Calculated properties

[HSE06 with spin-orbit coupling] 1T-hafnium ditelluride: band gap by HSE06 with spin-orbit coupling = 0.00 eV, inversion energy by HSE06 (negative if inverted) = 0.49 eV
[r2SCAN] orthorhombic strontium orthosilicate(001) surface: ionization energy = 4.47 eV
[r2SCAN] RbMnTe2(110) surface (I-4m2, No. 119): surface energy = 0.04 J/m2
[r2SCAN] Er2Ir3Sn5(041) surface (Cmc21, No. 36): surface energy = 1.17 J/m2